First-principles data

Compound & Space group & Case & Method & Remark & Work function [eV] & expt. \\
\hline
PtHg & P4/mmm & (110) surface, 8.4 Å film & WC & - & 4.07 & - \\
SnBiSbTe$_4$ & - & neutral Sn vacancy (V$_\text{Sn}$) (site 2 of 2) in a sheet, 28-atom cell & BLYP & - & 4.85 & - \\
fcc Ag(311) & - & 15.9 Å film & r²SCAN+SOC & doubtful & 4.17 & Ag (Fm-3m): work function 4.64 eV \\
FeCo$_5$Pd$_2$(11$\bar{2}$0) & P3m1 & 3.8 Å film & HSE12 & doubtful: the cells may be in different spin or electronic states, so their differences needn't come from the stated change & 4.33 & - \\
Sc$_3$TiIr$_4$(110) & P4/mmm & 10.9 Å film & PBEsol & - & 4.24 & - \\
Ti$_4$Al$_3$(0001) & P6$_3$/m & 11.2 Å film & PBEsol & - & 4.37 & - \\
AuAl(100) & Pnma & 15.5 Å film & PBEsol & - & 4.37 & - \\
Au2SnSb & R-3m & (11-20) surface, 14.2 Å film & r2SCAN & - & 4.62 & - \\
Ca$_2$LaAg$_2$Ge$_2$ & - & film, in (11$\bar{2}$0) orientation,, about 11 Å thick (on the ordered crystal's own axes), with Cu for the outermost Ag & vdW-DF-cx & - & 2.75 & - \\
ZrPdIn$_2$(001) & Cmcm & 10.4 Å film & optB88-vdW & - & 4.31 & - \\
ZrPt7Si2 & I4/mmm & (100) surface, 6.0 Å film & optPBE-vdW & - & 5.22 & - \\
HfNi$_2$As$_2$(11$\bar{2}$0) & P$\bar{3}$m1 & 5.9 Å film & MS1 & - & 4.52 & - \\
Sc$_2$SeS(11$\bar{2}$0) & R3m & 5.5 Å film & mTASK & - & 2.25 & - \\
W$_2$Pt$_4$Ni$_3$(001) & C2/m & 15.1 Å film & WC & - & 4.68 & - \\
Y5PtZn4 & P4/mmm & (101) surface, 3.5 Å film & HSEsol & - & 3.59 & - \\
CoCr2Se4 & C2/m & (110) surface, 3.4 Å film & PBEsol & doubtful & 4.76 & - \\
HfTiSi & P-62m & (10-10) surface, 18.0 Å film & r2SCAN & - & 3.83 & - \\
GdAu$_2$In(110) & Fm$\bar{3}$m & 9.8 Å film & HSE06 & - & 3.72 & - \\
Ba$_3$Pd$_7$In$_2$(100) & C2/m & 14.0 Å film & PBEsol & - & 3.41 & - \\
Ca2Ga3Al & - & (010) film, about 9 Å thick (on the ordered crystal's own axes), with In for the outermost Al & PBEsol & - & 3.79 & - \\
CeOsSi3 & I4mm & (100) surface, 12.5 Å film & mBEEF & - & 4.35 & - \\
Mg3Y3PdCu2 & P-62m & (10-10) surface, 19.2 Å film & v2-sregTM & - & 3.24 & - \\
BaMn$_3$As$_3$(10$\bar{1}$0) & P6$_3$/m & 15.0 Å film & PBEsol & doubtful & 3.11 & - \\
Sc$_4$Ga$_2$O(100) & I4/mmm & 8.4 Å film & r²SCAN+D3(BJ)-ATM & - & 3.06 & - \\